[SevenNet-l3i5+D3(BJ) (machine-learned potential)] ScSbSe₂Te [R3m]: mean atomic volume = 26.9 Å3/atom
[DFT (LDA)] CuPt₃ [Pmmm]: mean atomic volume = 14.0 Å3/atom